non-polar orthorhombic (Pbcn) Hf0.5Zr0.5O2 with C on 3.12% of the anion sites and compensating vacancies on 3.12% of the O sites (unstressed, disorder represented by a single Hf16Zr16C2O60 quasirandom cell) was studied in r2SCAN+rVV10, where its mean Bader charge of Hf equals 2.67 e, its mean Bader charge of Zr equals 2.67 e, its mean Bader charge of O equals -1.36 e and its mean Bader charge of C equals -1.96 e.
Within r2SCAN+rVV10, non-polar orthorhombic (Pbcn) HfO2 with uncompensated vacancies on 3.12% of the O sites (clamped to the polar phase's (001) plane at -2% biaxial strain, in its own lowest orientation, Hf32O62 cell) is found to have a mean Bader charge of Hf of 2.65 e and a mean Bader charge of O of -1.37 e.